DFT results

We ran r²SCAN+D3(BJ) on Al<sub>6</sub>Ga<sub>10</sub>PSe<sub>13</sub>S<sub>2</sub> in P3m1 (long dopant–dopant distance) and found that its lattice parameter along the a axis is 7.479 Å, its c lattice constant is 31.57 Å and its shortest P···P pair distance d<sub>min</sub> is 5.293 Å.

We ran r2SCAN meta-GGA on As<sub>O</sub> in Cu<sub>2</sub>YO<sub>4</sub> in C2/c (on 1 of 16 sublattice sites) and found that its lattice parameter along the a axis is 8.108 Å, its lattice parameter b is 9.699 Å, its c lattice constant is 5.822 Å, its mean dopant–neighbour distance over the 2 closest atoms is 2.008 Å and its per-atom volume change ΔV/V<sub>0</sub> is 6.995 %.

When Pb substituting for P (site 2 of 4) in RuSi4P4 in P1 (1 in 16) is calculated with r2SCAN meta-GGA, the lattice parameter along the a axis is 4.998 Å, the lattice parameter b is 5.717 Å, the c lattice constant is 6.232 Å, the mean dopant–neighbour distance over the 4 closest atoms is 2.612 Å and the per-atom volume change ΔV/V<sub>0</sub> is 2.709 %.

We ran r2SCAN meta-GGA on HgSnBi2 in Fm-3m and found that its lattice parameter along the a axis is 7.724 Å.

When InAg17Te12 in C2 is calculated with DFT (PBEsol), the lattice parameter along the a axis is 12.19 Å, the lattice parameter b is 13.03 Å and the c lattice constant is 9.671 Å.

We ran DFT (PBEsol) on hcp Ba in P63/mmc and found that its lattice parameter along the a axis is 4.336 Å, its c lattice constant is 7.080 Å, its ρ<sub>calc</sub> is 3.956 g/cm³, its average distance from each atom to its closest neighbor is 4.336 Å and its shortest interatomic distance is 4.336 Å. As measured, Ba (Im-3m) has a density of 3594 kg/m³ (293 K).

We ran r2SCAN meta-GGA on Pt<sub>Ni</sub> in Ni<sub>6</sub>ScSi<sub>6</sub> in P6/mmm (5.56% Pt doping) (remark: doubtful: the cells may differ in a second way, such as a distortion that only some of them made, so their differences needn't come from the stated change) and found that its lattice parameter along the a axis is 4.923 Å, its c lattice constant is 7.563 Å, its mean dopant–neighbour distance over the 10 closest atoms is 2.548 Å and its per-atom volume change ΔV/V<sub>0</sub> is 1.686 %.

When Cd<sub>Ga</sub> in GaCo<sub>2</sub>Fe in Fm-3m (on 1 of 8 sublattice sites) is calculated with DFT (PBEsol), the lattice parameter along the a axis is 5.663 Å, the mean dopant–neighbour distance over the 8 closest atoms is 2.529 Å and the per-atom volume change ΔV/V<sub>0</sub> is 1.380 %.

When Te<sub>Br</sub> in a sheet of Sc<sub>2</sub>O<sub>2</sub>ClBr (on 1 of 4 sublattice sites) is calculated with HSE06 hybrid DFT, the lattice parameter along the a axis is 3.538 Å, the lattice parameter b is 3.936 Å, the vertical distance between the top and bottom atoms is 6.003 Å, the mean dopant–neighbour distance over the 2 closest atoms is 2.936 Å and the per-atom area change ΔA/A<sub>0</sub> is 0.454 %.

When Ge substituting for Sn (site 1 of 2) in SrCaSn2Te4 in P2/m (1 in 8) is calculated with r2SCAN meta-GGA, the lattice parameter along the a axis is 7.903 Å, the lattice parameter b is 4.562 Å, the c lattice constant is 7.966 Å, the mean dopant–neighbour distance over the 6 closest atoms is 3.146 Å and the per-atom volume change ΔV/V<sub>0</sub> is -0.965 %.

We ran r2SCAN meta-GGA on Y<sub>3</sub>C in Immm and found that its lattice parameter along the a axis is 3.614 Å, its lattice parameter b is 5.017 Å, its c lattice constant is 11.42 Å, its ρ<sub>calc</sub> is 4.472 g/cm³, its average distance from each atom to its closest neighbor is 2.482 Å and its average distance between Y and its 2 nearest neighbours is 2.485 Å.

We ran r²SCAN+D3(BJ) on PtSe in R-3m and found that its lattice parameter along the a axis is 3.739 Å, its c lattice constant is 19.42 Å, its ρ<sub>calc</sub> is 11.61 g/cm³, its average distance from each atom to its closest neighbor is 2.437 Å and its average distance between Se and its 3 nearest neighbours is 2.437 Å.